DFT results

Q: What does TM give for CaHF (space group F-43m)?
A: The onset of strong absorption (10 per μm) is 5.015 eV, the reflectance at 589 nm is 7.298 %, the refractive index at 589 nm is 1.740, the extinction coefficient at 589 nm is 0.000, the refractive index at 193 nm is 1.795 and the extinction coefficient at 193 nm is 0.144.

Q: What does r²SCAN+D3(BJ) give for Rh₂CuAl (space group Fm-3m)?
A: The calculated band gap is 0.0 eV.

Q: What does optB88-vdW give for the Ga_Sc defect (next to 3 Se and 3 Te) in Sc₃Te₂Se₂ (space group P-1) (1/12 substitution)?
A: The density of states within about 0.4 eV of the Fermi level is 0.320 states/eV per atom.

Q: What does PET-OMat-S (machine-learned potential) give for CuAlSTe (space group Cc)?
A: The bulk modulus is 63 GPa.

Task: estimate the r2SCAN result for the (11-20) surface of MgZn3SSe3 (space group P3m1) (6.0 Å film).
Answer: electron affinity 3.2 eV

Q: What does r2SCAN give for Ag₂VPO₆ (space group C2/m)?
A: The calculated widest gap near the Fermi level is 1.584 eV and the calculated gap between filled and empty levels is 1.584 eV.

Q: What does HSE06 give for the (11-20) surface of Zr4SiC2P (space group P-6m2) (8.4 Å film)?
A: The work function is 3.0 eV.

Task: estimate the HSE12s result for Ir₄Rh₄Ni (space group I4/mmm).
Answer: calculated band gap 0.0 eV

Q: What does HSE06 give for the (001) surface plane of K₂IrO₄ (space group C2/m) (11.6 Å thick film)?
A: The net magnetic moment is 0.1 μB per atom.

Task: estimate the PBEsol result for the (100) surface plane of BaCaCuO₃ (space group C2/m) (12.4 Å thick film).
Answer: calculated band gap 0.0 eV

Task: estimate the PBEsol result for LaPd₄In₂ (space group I4/mmm).
Answer: lowest optical phonon at the zone centre (negative if imaginary) 68.36 cm⁻¹

Task: estimate the PBEsol result for Pb substituting for Ag in ScAg4 (space group I4/m) (6.25% Pb).
Answer: density of states within about 0.4 eV of the Fermi level 0.343 states/eV per atom

Task: estimate the rVV10 result for ZrTaS₂Te₂ (space group P3m1).
Answer: density of states within about 0.4 eV of the Fermi level 0.508 states/eV per atom

Task: estimate the optB86b-vdW result for the neutral Si_Bi defect in a sheet of SiBiTe₃ (30 atoms per supercell) (remark: doubtful).
Answer: work function 5.0 eV

Task: estimate the SevenNet-l3i5 (machine-learned potential) result for YLuCu₄O₈ (space group I-4).
Answer: transverse speed of sound in a polycrystal 2.767 km/s and elastic Debye temperature 417.2 K

Task: estimate the HSE06 result for the (101) surface plane of Zr₄AuAg (space group P4/mmm) (12.5 Å thick film) (remark: doubtful: it includes the strain energy of another functional's geometry).
Answer: surface energy 1.9 J/m²